Simulation summary

With DFT (r2SCAN), we obtain for the (10-12) C2GeTa3 surface (space group P6_3/mmc) a work function of 3.95 eV.
Calculations on In3S6Sc (space group I4_1/amd) with hybrid DFT (HSE06) yield a calculated band gap of 1.81 eV.
Calculations on Zn2Sn2Sb3P (space group C2) with DFT (r2SCAN) yield a formation energy of -0.13 eV per atom.
Calculations on the (001) surface of BaCo2Ge2 (space group I4/mmm) with DFT (r2SCAN) yield a work function of 1.32 eV.
With DFT (r2SCAN), we obtain for the (21-1) surface of Ti3VMo (space group P21/m) a work function of 4.45 eV.
Calculations on the (201) HfOZr4 surface (space group C2/c) with r²SCAN+rVV10 yield a surface energy of 2.17 J/m².
Calculations on Lu6O12W (space group R-3) with hybrid DFT (HSE06) yield a net magnetic moment of 0.00 μB per atom.
Calculations on FLiN8Si4Sr4 (space group P4nc) with r²SCAN+U ΔSCF yield a Stokes shift of Ce³⁺ of 0.57 eV.